Computed values

pristine (111) facet of Ir, ordered monolayer of the thiol C10H5F17S (R-SH → RS* + ½ H2, R = 1H,1H,2H,2H-perfluorodecyl), 2.24 molecules per nm², 1 per cell / r2SCAN+rVV10 on rev-vdW-DF2 geometries (remark: not checked against measurements) / work function of the surface without the monolayer 5.64 eV
pristine (111) facet of Al, ordered monolayer of the phosphonic acid C18H39O3P (R-PO(OH)2 → RPO3* + H2, R = octadecyl), 3.63 molecules per nm², 1 per cell / optB88-vdW on rev-vdW-DF2 geometries (remark: not checked against measurements; noisy by about 0.05 eV) / work function of the surface without the monolayer 4.22 eV
pristine (111) facet of Pt, ordered monolayer of the alcohol C10H5F17O (R-OH → RO* + ½ H2, R = 1H,1H,2H,2H-perfluorodecyl), 3.75 molecules per nm², 1 per cell / optB88-vdW on rev-vdW-DF2 geometries (remark: not checked against measurements; noisy by about 0.05 eV) / work function of the surface without the monolayer 6.00 eV
clean Ta-terminated θ-TaN(0001), ordered monolayer of the thiol C8H18S (R-SH → RS* + ½ H2, R = octyl), 3.84 molecules per nm², 2 per cell / BEEF-vdW on rev-vdW-DF2 geometries (remark: not checked against measurements) / work function of the surface without the monolayer 5.25 eV
pristine (111) facet of Ag, ordered monolayer of the alkyne C20H38 (R-C≡CH → RCC* + ½ H2, R = octadecyl), 5.56 molecules per nm², 2 per cell / optB88-vdW on rev-vdW-DF2 geometries (remark: not checked against measurements; noisy by about 0.05 eV) / work function of the surface without the monolayer 4.77 eV
pristine (111) facet of Rh, ordered monolayer of the sulfonic acid C4H10O3S (R-SO3H → RSO3* + ½ H2, R = butyl), 3.22 molecules per nm², 1 per cell / optB88-vdW on rev-vdW-DF2 geometries (remark: not checked against measurements; noisy by about 0.05 eV) / work function of the surface without the monolayer 5.46 eV
bare ZrN(100), ordered monolayer of the thiol C10H5F17S (R-SH → RS* + ½ H2, R = 1H,1H,2H,2H-perfluorodecyl), 2.73 molecules per nm², 2 per cell / optB88-vdW on rev-vdW-DF2 geometries (remark: not checked against measurements; noisy by about 0.05 eV) / work function of the surface without the monolayer 2.71 eV
pristine (0001) facet of Ti, ordered monolayer of the carboxylic acid C11H5F17O2 (R-COOH → RCOO* + ½ H2, R = 1H,1H,2H,2H-perfluorodecyl), 3.37 molecules per nm², 1 per cell / r2SCAN+rVV10 on rev-vdW-DF2 geometries (remark: not checked against measurements; r2SCAN+rVV10's magnetism here may be an artefact) / work function of the surface without the monolayer 4.63 eV
pristine (100) facet of Cu, ordered monolayer of the phosphonic acid C6H2F5O3P (R-PO(OH)2 → RPO3H* + ½ H2, R = pentafluorophenyl), 2.63 molecules per nm², 1 per cell / optB88-vdW on rev-vdW-DF2 geometries (remark: not checked against measurements; noisy by about 0.05 eV) / work function of the surface without the monolayer 4.83 eV
bare CoSi2(111), ending in a Si-Co-Si trilayer, ordered monolayer of the amine C4H11N (R-NH2 → RNH2*, R = butyl), 4.1 molecules per nm², 2 per cell / optB88-vdW on rev-vdW-DF2 geometries (remark: not checked against measurements; noisy by about 0.05 eV) / work function of the surface without the monolayer 5.32 eV
pristine (111) facet of Ni, ordered monolayer of the phosphonic acid C10H6F17O3P (R-PO(OH)2 → RPO3H* + ½ H2, R = 1H,1H,2H,2H-perfluorodecyl), 2.75 molecules per nm², 1 per cell / optB88-vdW on rev-vdW-DF2 geometries (remark: not checked against measurements; noisy by about 0.05 eV) / work function of the surface without the monolayer 5.38 eV
clean RuO2(110), ordered monolayer of the phosphonic acid C8H19O3P (R-PO(OH)2 → RPO3H* + H*, R = octyl, H* on a surface anion), 2.55 molecules per nm², 1 per cell / rev-vdW-DF2 (remark: not checked against measurements; r2SCAN+rVV10's magnetism here may be an artefact) / work function of the surface without the monolayer 5.70 eV